First-principles data

formula  symmetry  theory  result  measured
La3Bi2Te3  P63/mcm  r²SCAN+rVV10  ρ 7.65 g/cm³; ΔE vs. competing phases 150 meV/atom; cohesive energy (E_coh) 4.57 eV atom⁻¹; density of states at the Fermi energy 0.88 per eV per atom  -
YbGaC₃  P6/mmm, No. 191  r²SCAN  ρ 6.91 g/cm³; cohesive energy (E_coh) 5.85 eV atom⁻¹; density of states at the Fermi energy 0.30 per eV per atom  -
Ga₆N₅  P3m1, No. 156  r²SCAN  ρ 6.08 g/cm³; ΔE vs. competing phases 108 meV/atom; cohesive energy (E_coh) 4.21 eV atom⁻¹; density of states at the Fermi energy 0.05 per eV per atom  -
YNb₅C₆  C2/m, No. 12  GGA-PBEsol  ρ 7.48 g/cm³; ΔE vs. competing phases 39 meV/atom; density of states at the Fermi energy 0.31 per eV per atom  -
Cu₃Nb₇O₁₉  C2, No. 5  r²SCAN+U  ρ 5.49 g/cm³; ΔE vs. competing phases 30 meV/atom  -
NF3  P-1  r²SCAN+rVV10  ρ 2.32 g/cm³; ΔE vs. competing phases -494 meV/atom; cohesive energy (E_coh) 2.44 eV atom⁻¹  -
ZrNb₇  P4/mmm, No. 123  r²SCAN  ρ 8.28 g/cm³; ΔE vs. competing phases 48 meV/atom; cohesive energy (E_coh) 6.29 eV atom⁻¹; density of states at the Fermi energy 1.55 per eV per atom  -
gamma-zinc phosphate  -  r²SCAN  ρ 4.02 g/cm³; ΔE vs. competing phases -16 meV/atom  Zn3(PO4)2 (phase not stated): density = 3.83 g/cm³
CsAg  Fm-3m, No. 225  r²SCAN+rVV10  ρ 3.87 g/cm³; ΔE vs. competing phases 238 meV/atom; cohesive energy (E_coh) 1.74 eV atom⁻¹  -
YNiBeB  Cmcm, No. 63  r²SCAN  ρ 5.46 g/cm³; ΔE vs. competing phases 107 meV/atom; cohesive energy (E_coh) 5.06 eV atom⁻¹; density of states at the Fermi energy 0.52 per eV per atom  -
LiSr₃Y₃Sn₅O₁₈  P2₁/m, No. 11  HSE  ρ 6.30 g/cm³; ΔE vs. competing phases 118 meV/atom  -
CuGe₂AsTe  P2₁/c, No. 14  r²SCAN+rVV10  ρ 5.71 g/cm³; ΔE vs. competing phases 52 meV/atom; cohesive energy (E_coh) 3.58 eV atom⁻¹; density of states at the Fermi energy 0.13 per eV per atom  -
1T-silicon ditelluride  -  optB86b-vdW  ρ 5.68 g/cm³; ΔE vs. competing phases 73 meV/atom; density of states at the Fermi energy 0.56 per eV per atom  SiTe2 (phase not stated): density = 4.39 g/cm³
TlAg₂Ga₃Al₄Se₁₂  P2₁, No. 4  r²SCAN  ρ 4.87 g/cm³; ΔE vs. competing phases 7 meV/atom; cohesive energy (E_coh) 3.56 eV atom⁻¹  -
K₂Na₂BeP₂  C2/m, No. 12  r²SCAN  ρ 1.63 g/cm³; ΔE vs. competing phases 0 meV/atom; cohesive energy (E_coh) 2.59 eV atom⁻¹  -
YGaAlN₃  Cc, No. 9  r²SCAN  ρ 4.92 g/cm³; ΔE vs. competing phases 104 meV/atom; cohesive energy (E_coh) 5.46 eV atom⁻¹  -